DFT results

PET-OMat-S (machine-learned potential) gives Mg₂Ag₃PdZn₂ in Fmmm (remark: doubtful: the cell and its end members may not have kept one structure) an energy of mixing from MgAg2Zn and MgPd2Zn in the P4/mmm structure of 8.445 meV/atom.